Computed values

CaAuAs (P6₃/mmc, #194), -1% biaxial strain in the (10-10) plane by DFT (PBEsol) -> lowest optical phonon frequency at Γ (imaginary shown as negative) -40.01 cm^-1